First-principles data

compound	symmetry	system	method	result
AlB3N3P	Amm2	-	vdW-DF3-opt2	mean atomic volume 8.7 Å^3/atom
CoNiCl6	R-3m	-	BEEF-vdW	magnetic moment 0.12 Bohr magnetons per atom
In$_4$CsI$_5$	R$\bar{3}$m	-	PET-OMat-S (machine-learned potential)	second-order elastic constant C$_{44}$ 9.13 GPa; Poisson's ratio ν$_H$ in the Hill approximation 0.317; longitudinal wave speed c$_L$ in a polycrystal 2.086 km s⁻¹; polycrystalline shear wave velocity 1.080 km s⁻¹; Θ$_D$ (elastic) 99.96 K
Ti$_4$N	Cmce	on the lattice of Zr4N	GAM	density of electronic states g(E) within roughly 0.2 eV on either side of the Fermi level 0.883 states/eV per atom
In$_2$Ni$_3$AgZr$_2$	P$\bar{4}$m2	-	hybrid DFT (HSE06)	computed band gap E$_g$ 0.00 eV
AlBNSb	P3m1	-	rVV10	enthalpy of formation 0.12 eV atom⁻¹
Pb8S5Se3	C2/m	C2/m order with 46% unlike pairs	PET-OMat-S (machine-learned potential)	lowest q = 0 optical phonon frequency ν$_{opt}$ (minus sign if imaginary) 25.75 cm^-1
Ga$_4$Rh$_2$Zr$_3$	P$\bar{6}$	-	vdW-DF3-opt1	computed band gap E$_g$ 0.00 eV